Q: What does r2SCAN+rVV10 give for monoclinic LaAcI2Br4 [Pm, #6]?
A: The static dielectric constant ε0 is 9.

Task: estimate the DFT-r2SCAN result for orthorhombic CH2N2 [Fdd2, #43].
Answer: static dielectric constant ε0 7

Task: estimate the DFT-r2SCAN result for LaYO2Se [P3m1].
Answer: static dielectric constant ε0 15

Task: estimate the DFT-r2SCAN result for orthorhombic PaO(IO4) [Pna21, #33].
Answer: static dielectric constant ε0 40

Q: What does r2SCAN+rVV10 give for orthorhombic Rb2PdSe2 [Immm, #71]?
A: The static dielectric constant ε0 is 9.

Task: estimate the DFT-r2SCAN result for rhombohedral TlNi2S3 [R-3m, #166].
Answer: static dielectric constant ε0 23

Task: estimate the DFT-r2SCAN result for cubic ZnBe3Te4 [P-43m, #215].
Answer: static dielectric constant ε0 9

Q: What does r2SCAN+rVV10 give for monoclinic LiBePdBr5 [Cm, #8]?
A: The static dielectric constant ε0 is 6.